Simulation summary

antifluorite Mg$_2$Ge (space group Fm$\bar{3}$m), constrained to the Mg$_2$Si lattice / r2SCAN / G$_{Hill}$ 51.04 GPa / Young's modulus E in the Hill approximation 118.8 GPa / C11 128.7 GPa / C12 24.00 GPa / C44 50.20 GPa [expt.: unstrained Mg2Ge (Fm-3m): shear modulus 46.8 GPa (Voigt average from measured stiffnesses), C11 118 GPa (single crystal, 298 K, adiabatic), C12 23 GPa, C44 47 GPa (single crystal, 298 K, adiabatic)]